First-principles data

Sc2ZrAl (I-4m2)
functional: r2SCAN
Sc 3d orbital occupancy per atom: 1.8
mean energy of the filled scandium 3d states measured from the Fermi level: -1.21 eV
Zr 4d orbital occupancy per atom: 3.3
mean energy of the filled zirconium 4d states measured from the Fermi level: -1.25 eV
Al 3p orbital occupancy per atom: 2.6
mean energy of the filled aluminum 3p states measured from the Fermi level: -2.00 eV

ordered WSe1.5S0.5 (P-6m2)
functional: r2SCAN+rVV10
mean Bader atomic volume of tungsten: 13.8 Å^3
mean Bader atomic volume of selenium: 23.5 Å^3
mean Bader atomic volume of sulfur: 21.8 Å^3

CaSc6Se8 (Fm-3m)
functional: r2SCAN
mean Bader atomic volume of calcium: 12.4 Å^3
mean Bader atomic volume of scandium: 11.4 Å^3
mean Bader atomic volume of selenium: 30.9 Å^3

Hf2TiPt4Sb4 (I-42m)
functional: r2SCAN
energy above the ground-state hull: 4 meV atom⁻¹
cohesive energy per atom: 5.50 eV per atom
mass density: 11.28 g/cm^3
E_form (SOC): -0.918 eV per atom

BaV2Cl6 (P-31m)
functional: r2SCAN+U+rVV10
magnetic moment on the vanadium atom: 2.51 μB

Y3SnTe2 (Immm)
functional: r2SCAN+rVV10
DOS(EF): 0.31 per eV per atom

C14H11N3O2 (P-1)
functional: r2SCAN+rVV10
mean net atomic charge of C from Bader analysis: 0.17 e
mean net atomic charge of H from Bader analysis: 0.08 e
mean net atomic charge of O from Bader analysis: -0.48 e
mean net atomic charge of N from Bader analysis: -0.75 e

Nb2NiS4 (C2/m)
functional: r2SCAN
V/N: 16.8 A^3/atom